Simulation summary

clean (100) surface of germanium with p(2×2) ordering of buckled dimers, surface Ge atom (bonded to 3 Ge, and to C of the adsorbate; 0.6 Å below the adsorbate-free surface's top heavy atom) beside reacted Mo(CO)6 (split into C5MoO5 (on Ge) and CO (on Ge)), coverage 0.78 × 10¹⁴ cm⁻² by r2SCAN+rVV10 (remark: other products may be lower) => shortest bond length Ge-Ge 2.48 Å, longest bond length Ge-Ge 2.60 Å, bond length Ge-C (to the adsorbate) 1.97 Å